Q: What does r2SCAN give for the undissociated screw dislocation in AlP (F-43m, No. 216) (Burgers vector 1/2⟨110⟩, line along ⟨110⟩, core structure: glide set, reconstructed with a double period, dipole array with cores 19 Å apart) (remark: not checked against measurements)?
A: The smallest Al-P bond distance in the core region is 2.32 angstrom, the d_max(Al–P) at the core is 2.50 angstrom, the P–P bond distance in the core is 2.31 angstrom and the Al–Al bond distance in the core is 2.75 angstrom.